| formula | symmetry | case | theory | result |
|---|---|---|---|---|
| As1 Cd2 Cl1 (11-20) | P3m1 | 4.4 Å thin film | PBE+D3 | CBM depth below vacuum 3.62 eV |
| ordered GaTe0.5Se0.25S0.25 | Cm | - | r2SCAN+D3(BJ) | density ρ 5.027 g/cm^3; average nearest-neighbor distance 2.472 angstrom; a-axis length 16.48 angstrom; unit-cell edge length b 3.883 angstrom; lattice parameter c 6.718 angstrom; β (conventional cell) 97.71 degrees |